Computed values

Tl3AsSeS2 [Cm] was studied in r2SCAN, where its mean distance from S to its nearest neighbour equals 2.249 Å.
Na3BS3 [C2/c] was studied in r2SCAN, where its mean distance from S to its nearest neighbour equals 1.840 Å.
Within PBE, Ag₂P₂Te₃S₃ [Cm] is found to have a mean distance from S to its nearest neighbour of 2.100 Å and a mean distance from Te to its nearest neighbour of 2.452 Å.